Calculated properties

According to r2SCAN+rVV10, TiTeSe (P3m1, trigonal) has a formation enthalpy of -1.08 eV atom⁻¹.

At the r²SCAN level, LaCuTeS (P21/c) shows a formation enthalpy of -1.50 eV atom⁻¹.